Calculations on a (0 1 0)-oriented PtSbSe surface (Pmn2₁) (thickness t = 20.7 Å) with DFT-PBEsol yield a γ_surf of 1.32 J m⁻².
Calculations on a (101̄1)-oriented Ca₅Pb₃ surface (P6₃/mcm) (thickness t = 5.2 Å) with DFT-PBEsol yield a γ_surf of 0.63 J m⁻².
Calculations on a (101̄0)-oriented ZrPdAg surface (P6₃/mmc) (thickness t = 12.3 Å) with DFT-PBEsol yield a γ_surf of 1.97 J m⁻².
With PET-MAD-S 1.6 (machine-learned potential), we obtain for a (112̄0)-oriented VTa₂NbC₄ surface (R3m) (thickness t = 6.2 Å) a γ_surf of 3.44 J m⁻².
With DFT-r2SCAN, we obtain for a (0 0 1)-oriented In₂Sn surface (C2/m) (thickness t = 13.0 Å) a γ_surf of 0.29 J m⁻².
Calculations on a (112̄0)-oriented ordered Mg₀.₂₅Cd₀.₇₅S₀.₇₅Se₀.₂₅ surface (P3m1) (thickness t = 10.4 Å) with r2SCAN+SOC (remark: doubtful: it includes the strain energy of another functional's geometry) yield a γ_surf of 0.43 J m⁻².
With BEEF-vdW, we obtain for a (0001)-oriented MgAg₃ surface (P6₃/mmc) (thickness t = 4.7 Å) (remark: doubtful: it includes the strain energy of another functional's geometry) a γ_surf of 0.72 J m⁻².
Calculations on the (100) surface of Rb4OBr2 (I4/mmm) (13.5 Å film) with PBEsol+D3 (remark: doubtful: it includes the strain energy of another functional's geometry) yield a γ_surf of 0.30 J m⁻².
Calculations on a (1 0 0)-oriented LaRhAgGa₂ surface (P4/nmm) (thickness t = 6.5 Å) with PET-OMAD-S (machine-learned potential) yield a γ_surf of 1.07 J m⁻².
Calculations on a (0 0 1) slab of LAH (LiAlH₄) (I4₁/a) (thickness t = 10.4 Å) with DFT-r2SCAN yield a γ_surf of 0.15 J m⁻².
Calculations on a (1 0 0)-oriented SrHfPt surface (P4/nmm) (thickness t = 11.7 Å) with rev-vdW-DF2 (remark: doubtful: it includes the strain energy of another functional's geometry) yield a γ_surf of 1.26 J m⁻².
With r2SCAN+rVV10+SOC, we obtain for a (0 0 1) slab of scandium sesquitelluride (Sc₂Te₃) (Fddd) (thickness t = 12.2 Å) (remark: doubtful: it includes the strain energy of another functional's geometry) a γ_surf of 0.49 J m⁻².
Calculations on a (0 0 1)-oriented CsAuSe₃ surface (C2/c) (thickness t = 7.1 Å) with BLYP (remark: doubtful: it includes the strain energy of another functional's geometry) yield a γ_surf of 0.06 J m⁻².
Calculations on a (1 1 0)-oriented hollandite-type manganese(IV) oxide surface (thickness t = 13.7 Å) with DFT-HSE06 (remark: not the ground state) yield a γ_surf of 0.89 J m⁻².
With DFT-PBEsol, we obtain for a (1 1 0)-oriented Ti₄Mo₃ surface (C2/m) (thickness t = 8.0 Å) a γ_surf of 2.41 J m⁻².
Calculations on the (001) surface of Rh2Pt5 (C2/m) (18.2 Å film) with PET-OMat-S (machine-learned potential) yield a γ_surf of 2.09 J m⁻².